Computed values

At the r²SCAN level, YScTi intermetallic (space group I4mm) (using the YScZr cell parameters) shows an electronic DOS in a window of about ±0.2 eV centered on the Fermi energy of 1.767 states/eV per atom, a ⟨vF⟩ of 1.867 10⁵ m/s, a direction-averaged ωp of 2.689 eV, an intraband plasma frequency ωp (E ∥ ab) of 3.100 eV, a c-axis unscreened plasma energy of 1.571 eV and a mean ρ0 × λ over crystal directions of 15.19 10⁻¹⁶ Ω m².

According to DD-RSH-CAM, Rb6OTe2 (space group P-3m1) has a calculated bandgap of 3.48 eV.

At the PBEsol level, ordered LiMg0.5Zn0.5H3 (space group R3) (at 3 GPa) (remark: without LO-TO splitting) shows an ω_max(Γ) of 1485 1/cm.

According to LDA, cubic ZrN (biaxial ε∥ = -3%, (111) plane) has a product of resistivity and electron mean free path in the ab plane of 6.795 10⁻¹⁶ Ω m², a ρ0λ along c of 6.815 10⁻¹⁶ Ω m², an energy relative to the unstrained structure of 30.84 meV per atom and a direction-averaged in-plane stress σip (positive for tension) of -15.11 GPa.

According to rigid-ion Morse (force field), Sr3Ti2SnO9 (space group P-3m1) has a V/N of 12.5 Å3/atom.

According to SevenNet-0 (machine-learned potential), the hafnium ruthenium boride Hf2Ru6B (space group Fm-3m) (remark: without LO-TO splitting) has an ω_max(Γ) of 519 1/cm.

According to PBEsol, Mg2NiCu (space group P4/mmm) has an elastic stiffness coefficient c13 of 78.43 GPa, an elastic stiffness coefficient c33 of 99.36 GPa, an elastic stiffness coefficient c44 of 73.68 GPa, a direction-averaged ωp of 6.859 eV, an intraband plasma frequency ωp (E ∥ ab) of 6.817 eV and a c-axis unscreened plasma energy of 6.940 eV.

At the PBEsol level, NbCuZn intermetallic (space group P-6m2) shows a mean ρ0 × λ over crystal directions of 10.23 10⁻¹⁶ Ω m², a product of resistivity and electron mean free path in the ab plane of 19.16 10⁻¹⁶ Ω m², a ρ0λ along c of 5.292 10⁻¹⁶ Ω m², a Voigt-Reuss-Hill Poisson ratio ν_VRH of 0.307, a polycrystalline P-wave velocity of 5.451 km/s and an isotropic aggregate VS of 2.878 km/s.